Calculated properties

YBa2AsO6 (Fm-3m); SOGGA (remark: without LO-TO splitting); highest optical phonon frequency at Γ 746 cm-1
HfTaAg intermetallic (P4/nmm); DFT (LDA); average DOS within approximately ±0.2 eV of the Fermi level 0.792 states/eV per atom
BaBSe3 (P1); DFT-PBEsol; ΔHf -0.87 eV atom⁻¹
Cd3ZnTeS3 (Pmm2); Stillinger-Weber (force field); G_Hill 35.47 GPa; polycrystalline Young's modulus (Hill) 89.50 GPa; highest Γ-point phonon frequency of the simulation cell 413.3 cm-1; mixing energy relative to Cd3ZnS4 and Cd3ZnTe4 in the Pmm2 structure 17.55 meV atom⁻¹; Poisson's ratio νH in the Hill approximation 0.262; longitudinal sound speed in the polycrystalline material 4.657 km/s
Sc3N2 (scandium nitride) (P-3m1), +1.5% (0001) biaxial strain, out-of-plane dimension fixed; DFT-HSE06; theoretical energy gap 0.00 eV
Ba2PtH4 (barium platinum hydride) (I4/mmm); DFT-PBEsol (remark: doubtful: two programs disagree under PBEsol); directionally averaged hole effective mass (harmonic mean) 1.193 m_0
LaScPt2Zn intermetallic (I-4m2), (001) in-plane biaxial strain of +1.5%; DFT (LDA); average DOS within approximately ±0.2 eV of the Fermi level 0.747 states/eV per atom
KNaCa2Cl2Br4 (Amm2); DFT (LDA); electron band mass 0.35 m_0
Nb2MoZn intermetallic (P4/mmm), uniaxially strained by -2.25% along [110]; BEEF-vdW (remark: without LO-TO splitting); highest optical phonon frequency at Γ 246 cm-1
AgCu2I4 (silver copper iodide) (P-42m), (001) in-plane biaxial strain of +2.4%; DFT-HSE06; mean atomic volume 33.6 Å³ per atom
In6GaP7 (indium gallium phosphide) (R3m); DFT-PBEsol; bulk modulus B0 68 GPa
Rb3BrI2 (P-3m1); HSE12; theoretical energy gap 5.08 eV
half-Heusler RhScTe, (001) in-plane biaxial strain of +1.5%; TPSSh; theoretical lowest direct band-gap energy E_dir 0.838 eV; E_strained − E_unstrained 4.710 meV atom⁻¹; half-trace of the in-plane stress tensor (compression negative) 2.697 GPa
AlBNP (P3m1), uniaxially strained by -3% along [1-100]; DFT-PBEsol; E_strained − E_unstrained 11.39 meV atom⁻¹; uniaxial tensile stress (negative in compression) -10.54 GPa
Ti6Nb2PdPt3 (I4mm); DFT-PBEsol; theoretical energy gap 0.00 eV
ScInGa2N4 (scandium indium gallium nitride) (Cm); PET-OMat-S (machine-learned potential); ΔHf -0.39 eV atom⁻¹